DFT results

Within G0W0@HSE06 with spin-orbit coupling, SbAs (C2/m) (start: HSE06) is found to have a margin of the class by G0W0 of 0.33 eV, an inversion energy by G0W0 (negative if inverted) of -0.33 eV and a lasting inversion energy by G0W0 of -0.33 eV.
Within r2SCAN+rVV10, Bi2InTe3 (P2/m) is found to have a density of 7.59 g/cm³, an energy above competing phases of 32 meV/atom, a cohesive energy of 2.81 eV/atom and a states at Fermi level of 0.17 per eV per atom.
Within PBEsol+DMFT at 600 K with a fixed double counting, V2CoRuAs2 (P21/m, No. 11) (double counting: fixed, bands: pbesol, kelvin: 600) is found to have a magnetic ions' share of the states at the poorer edge of the gap by DMFT, taken as 0 if there is no gap or a wide band sets it of 0.00 %.
FePd2Se2 (Ibam, No. 72) was studied in OFR2, where its largest atomic moment equals 1.50 μB, its magnetisation equals 0.00 T, its size of the spin polarisation at Fermi level equals 0.00 % and its lead of parallel spins over the best other order equals -27 meV per magnetic atom.